SrTi11O20 (P-1); r²SCAN+U; nearest-neighbour Ti–O distance: 1.84 Å; nearest-neighbour Sr–O distance: 2.49 Å
trigonal AcCuTeO$_6$ (P312); r²SCAN; abs(m$_{spin}$) on Cu (SOC): 1.02 Bohr magnetons; abs(m$_{spin}$) on O (SOC): 0.14 Bohr magnetons